germanium monosulfide, two-dimensional (2D) nanosheet by DFT-LDA -> electron effective mass 0.19 electron masses
MgSiO3 (Pbcn), -1.2% biaxial strain in the (001) plane by DFT-LDA -> electron effective mass 0.44 electron masses
Ruddlesden-Popper strontium orthotitanate (No. 139) by GLLB-SC (remark: doubtful) -> electron effective mass 0.79 electron masses
BaSrHfZrO₆ (No. 47) by GGA-PBE -> electron effective mass 0.51 electron masses
BVO₄ (No. 82), at a pressure of 4 GPa by GGA-PBE -> electron effective mass 3.52 electron masses
GeSiO4 (P21), at 6 GPa by GGA-PBE -> electron effective mass 0.49 electron masses
titania (No. 152), -0.5% uniaxial strain parallel to [0001] by WC -> electron effective mass 1.16 electron masses; vs experiment: unstrained TiO2 (anatase, I41/amd): electron mass = 1 m_e (approximate)
ordered MgS₀.₈Te₀.₂ (No. 119) by GGA-PBEsol -> electron effective mass 0.26 electron masses
LaTi₂TaO₈ (lanthanum titanium tantalum oxide) (No. 119) by GGA-PBE -> electron effective mass 1.09 electron masses
ordered Cd₀.₅Zn₀.₅F₂, two-dimensional (2D) nanosheet, +3.6% uniaxial strain along the shortest lattice vector, other dimensions fixed by PW91 -> electron effective mass 0.55 electron masses
K2SnGeI6 (Pm) by r2SCAN meta-GGA -> electron effective mass 0.36 electron masses
NaLiGa₂Se₄ (sodium lithium gallium selenide) (No. 20), +1% uniaxial strain parallel to [010] by r2SCAN+D3(BJ)-ATM -> electron effective mass 0.29 electron masses
ilmenite sodium antimonate (No. 148), -0.5% isotropic strain within the (0001) plane by GGA-PBEsol -> electron effective mass 0.39 electron masses
ordered AlP₀.₈₇₅As₀.₁₂₅ (No. 25), +2% uniaxial strain parallel to [010] by r2SCAN meta-GGA -> electron effective mass 0.34 electron masses
MgHgZn₃S₅ (magnesium mercury zinc sulfide) (No. 160) by rSCAN -> electron effective mass 0.20 electron masses
monoclinic lithium carbonate, (100) in-plane biaxial strain of -2.25%, no out-of-plane cell relaxation by PBE+D4 -> electron effective mass 2.05 electron masses